Calculated properties

When Na2Mo3Se4 (P-1) is calculated with HSE06, the calculated smallest valence-to-conduction band separation at the same k-point is 1.91 eV and the bandgap calculated with spin–orbit coupling (SOC) is 1.78 eV.
When Ac$_{4}$Ti$_{3}$O$_{12}$ (No. 173) is calculated with HSE06, the calculated smallest valence-to-conduction band separation at the same k-point is 4.53 eV and the bandgap calculated with spin–orbit coupling (SOC) is 4.45 eV.